Simulation summary

At the r²SCAN+SOC level, a (11-20)-oriented Mo2C surface (R-3m, no. 166) (5.9 Å film) shows a surface energy γ of 3.3 J/m².
According to PBEsol, a (1 0 0)-oriented YNiGe2 surface (Cmcm, no. 63) (4.0 Å film) has a surface energy γ of 1.4 J/m².
At the PET-OMat-S (machine-learned potential) level, the (0001) surface of Y3Co2 (P-3m1) (11.6 Å film) shows a surface energy γ of 0.6 J/m².
At the r2SCAN level, a (1 0 1)-oriented V8Ru surface (I4/mmm, no. 139) (5.6 Å film) shows a surface energy γ of 3.1 J/m².
According to HSE06, a (1 1 0)-oriented RuIrCuAl surface (P4mm, no. 99) (10.1 Å film) (remark: doubtful: it includes the strain energy of another functional's geometry) has a surface energy γ of 2.2 J/m².
According to r²SCAN+SOC, a (1 1 0)-oriented Ta4Nb2C5 surface (C2/m, no. 12) (4.5 Å film) (remark: doubtful: it includes the strain energy of another functional's geometry) has a surface energy γ of 3.0 J/m².
According to HSE06, the (010) surface of Ta3W2Mo3 (Immm) (9.0 Å film) (remark: doubtful: it includes the strain energy of another functional's geometry) has a surface energy γ of 3.2 J/m².
According to HISS, a (10-11)-oriented Sn3As2S6 surface (P-3, no. 147) (8.8 Å film) (remark: doubtful: it includes the strain energy of another functional's geometry) has a surface energy γ of 0.0 J/m².
According to PET-OMAD-S (machine-learned potential), the (110) surface of Pd8In (I4/mmm) (17.6 Å film) has a surface energy γ of 1.8 J/m².
According to PET-MAD-S 1.6 (machine-learned potential), the (100) surface of VRh4Pt4 (I4/mmm) (8.1 Å film) has a surface energy γ of 2.5 J/m².
According to PBEsol, the (10-10) surface of RhPt3 (R-3m) (7.9 Å film) has a surface energy γ of 2.2 J/m².
At the vdW-DF-cx level, a (1 1 0)-oriented CrB-type HfAl surface (Cmcm, no. 63) (6.2 Å film) (remark: doubtful: it includes the strain energy of another functional's geometry) shows a surface energy γ of 2.4 J/m².
At the GAM level, the (100) surface of ZrNbGa (P4/nmm) (5.7 Å film) (remark: doubtful: it includes the strain energy of another functional's geometry) shows a surface energy γ of 2.5 J/m².
According to PBEsol, a (0 0 1)-oriented Ti5O2 surface (C2/c, no. 15) (13.4 Å film) has a surface energy γ of 2.3 J/m².
According to EAM (force field), a (1 0 0)-oriented TaFePt2 surface (I4/mmm, no. 139) (7.7 Å film) has a surface energy γ of 2.4 J/m².
At the r2SCAN level, a (1 1 0)-oriented Zr2Pt2AlBi surface (I-42d, no. 122) (8.9 Å film) shows a surface energy γ of 1.7 J/m².
According to PBEsol, a (10-10)-oriented ScMoO2 surface (R-3m, no. 166) (8.7 Å film) (remark: doubtful: the cells may differ in a second way, such as a distortion that only some of them made, so their differences needn't come from the stated change) has a surface energy γ of 0.8 J/m².
At the HSEsol level, the (11-20) surface of CsPo (P63/mmc) (9.3 Å film) (remark: doubtful: it includes the strain energy of another functional's geometry) shows a surface energy γ of 0.2 J/m².
According to PBEsol, a (0 0 1)-oriented PtPd4Cu4 surface (I4/mmm, no. 139) (3.7 Å film) has a surface energy γ of 1.9 J/m².
According to r2SCAN, a (1 1 0)-oriented VRhNiZn surface (P4mm, no. 99) (3.8 Å film) has a surface energy γ of 2.2 J/m².
According to r2SCAN, a (1 1 0)-oriented NiSbO2 surface (C222_1, no. 20) (8.8 Å film) (remark: doubtful: it includes the strain energy of another functional's geometry) has a surface energy γ of 0.3 J/m².
According to optB88-vdW, a (10-10)-oriented AgMnSe2 surface (P-3m1, no. 164) (6.5 Å film) (remark: doubtful: it includes the strain energy of another functional's geometry) has a surface energy γ of 0.6 J/m².
At the PET-OMat-S (machine-learned potential) level, the (11-20) surface of BaRhAg2In4 (R-3m) (9.2 Å film) shows a surface energy γ of 0.5 J/m².
As measured, Ga (Cmce) has a mean surface energy of 0.77 J/m² (293 K). According to LDA, a (1 0 0)-oriented Ga-III surface (I4/mmm, no. 139) (11.2 Å film) has a surface energy γ of 0.7 J/m².